Compound; Symmetry; Method; Result; measured
Cl6SrZn2; C2/c; r²SCAN+rVV10 shifted to the HSE06 gap; "n(0) 1.73; electronic contribution to the dielectric constant 3.00; n at 589 nm 1.76; Δn (long-wavelength limit) 0.016; birefringence Δn at 589 nm 0.017; Abbe coefficient 43"; -
K2PrCl5; Pnma; r²SCAN+rVV10 shifted to the HSE06 gap; "n(0) 1.73; electronic contribution to the dielectric constant 2.99; n at 589 nm 1.76; Δn (long-wavelength limit) 0.012; birefringence Δn at 589 nm 0.013; Abbe coefficient 42"; -
TlNpSe2F; P21/m; r²SCAN+rVV10 shifted to the HSE06 gap; "n(0) 2.46; electronic contribution to the dielectric constant 6.03; n at 589 nm 2.78; Δn (long-wavelength limit) 0.384; birefringence Δn at 589 nm 0.670; photon energy at which the direct absorption coefficient reaches 1 μm⁻¹ 2.12 eV"; -
Ba5(AsO4)3Cl (barium arsenate chloride); P63/m; r²SCAN shifted to the HSE06 gap; "n(0) 1.74; electronic contribution to the dielectric constant 3.04; n at 589 nm 1.76; Δn (long-wavelength limit) 0.006; birefringence Δn at 589 nm 0.007; Abbe coefficient 54"; refractive index = 1.884 (at 589 nm, along c)